DFT (r2SCAN) run on titanium diboride (TiB2) (P6/mmm, hexagonal), interstitial Cr (Cr_{i}) diffusion finished: Bader charge of Cr (at the transition state) = 0.21 e, magnetic moment of Cr (at the transition state) = 0 μB, relaxation volume (at the transition state) = 17.8 Å³, shortest Cr-Ti distance (at the transition state) = 1.79 Å, shortest Cr-B distance (at the transition state) = 1.91 Å